DFT results

Task: estimate the HSE06+D3 result for monoclinic BiInF₈ (C2/m).
Answer: magnetic moment per atom 0.00 μB per atom

Task: estimate the r2SCAN+rVV10 result for tetragonal VO(AsO₄) (P4/n).
Answer: magnetic moment per atom 0.00 μB per atom

Task: estimate the r2SCAN+rVV10 result for tetragonal Mg₈MoSn₇Sb₁₆ (P4̄).
Answer: calculated density 4.69 g/cm^3, ΔE vs. competing phases 96 meV per atom and atomization energy per atom 2.92 eV atom⁻¹

Task: estimate the an optimally tuned hybrid (PBE-based, with a spin-orbit correction) result for orthorhombic W₃TeS₅ (Cmc2₁).
Answer: theoretical direct–fundamental bandgap difference (optimally tuned hybrid functional) 0.33 eV

Task: estimate the r2SCAN+U result for H at an interstitial site in orthorhombic LiMnPO₄ (I2₁2₁2₁).
Answer: Eb of one added H atom -1.24 eV, volume change on inserting one H atom -4.9 Å³ and total magnetic moment of the cell with one extra H atom relative to the pristine cell 1 μ_B

Task: estimate the DFT-r2SCAN result for monoclinic CsNb₄O₁₀ (P2₁/c) (remark: the magnetic order is undecided).
Answer: magnetic moment per atom 0.06 μB per atom

Q: What does G₀W₀@r2SCAN give for monoclinic CrSn₂O₄(PO₄)₂ (P2₁/c)?
A: The theoretical QP gap at the G0W0 level is 5.03 eV.

Q: What does r2SCAN+rVV10 give for Al3SbTe2 (P3m1)?
A: The volume per atom is 30.7 Å³/atom.